Ge3N4 in P6_3/m, No. 176 (β-Si3N4 structure, uniaxial tensile stress along [2-1-10]) was studied in DFT (r2SCAN), where its smallest germanium–nitrogen separation at maximum stress between atoms that were neighbours at zero strain equals 1.82 Å and its largest separation of initially neighbouring germanium and nitrogen atoms at the highest stress reached equals 2.08 Å.